Calculated properties

| compound | system | method | remark | barrier for 10 Å migration out of its deepest site [eV] |
|---|---|---|---|---|
| added Mo atom in a-GeO2 | charge +1, mean over cells | DD-PBE0 on r²SCAN geometries | not checked against measurements; a learned potential made the glass; charge or spin leaves the guest in some cells; an electronic state is unsure; a lower path may be missing | 5.20 |
| an extra Mo atom in amorphous SiBCN with 8% H | charge +1, mean over cells | HSE06 on r²SCAN geometries | not checked against measurements; the glass is a bond-switching model; an electronic state is unsure; the guest binds to a flaw of the glass in some cells; may be too low, as a lower state was found; a lower path may be missing | 3.89 |
| an extra Na atom in amorphous Y2Si2O7 | charge +1, mean over cells | r²SCAN+rVV10 on r²SCAN geometries | not checked against measurements; a learned potential made the glass; a lower path may be missing | 2.66 |
| single Al impurity in organosilicate low-k glass (SiCOH) with one methyl group for each three Si | charge 0, mean over cells | r²SCAN+rVV10 on r²SCAN geometries | not checked against measurements; the glass is a bond-switching model; a lower path may be missing | 2.25 |
| an extra Li atom in porous organosilicate glass (SiCOH) with two methyl groups to three Si | charge 0, mean over cells | HSE06 on r²SCAN geometries | not checked against measurements; the glass is a bond-switching model | 0.49 |
| added Li atom in a-La2Si2O7 | charge +1, mean over cells | HSE06 on r²SCAN geometries | not checked against measurements; a learned potential made the glass | 1.38 |
| added Li atom in a-Si4O5N2 | charge 0, mean over cells | r²SCAN+rVV10 on r²SCAN geometries | not checked against measurements; a learned potential made the glass; charge or spin leaves the guest in some cells | 1.26 |
| one additional Cu atom in a densified amorphous SiO2 network | charge 0, mean over cells | DD-PBE0 on r²SCAN geometries | not checked against measurements; the glass is a bond-switching model | 1.05 |
| low-density amorphous SiO2 with a single Mg interstitial | charge +2, mean over cells | r²SCAN+rVV10 on r²SCAN geometries | not checked against measurements; the glass is a bond-switching model | 1.22 |
| lead interstitial in hydrogenated SiCN glass, 39 at.% hydrogen | charge 0, mean over cells | HSE06 on r²SCAN geometries | not checked against measurements; the glass is a bond-switching model; a lower path may be missing; charge or spin leaves the guest in some cells; an electronic state is unsure | 3.06 |
| added Li atom in a-Nb2O5 | charge +1, mean over cells | DD-PBE0 on r²SCAN geometries | not checked against measurements; a learned potential made the glass | 0.82 |
| an extra Co atom in organosilicate glass (SiCOH) with two methyl groups to three Si | charge 0, mean over cells | HSE06 on r²SCAN geometries | not checked against measurements; the glass is a bond-switching model; charge or spin leaves the guest in some cells; an electronic state is unsure; a lower path may be missing; a saddle is unconfirmed | 2.25 |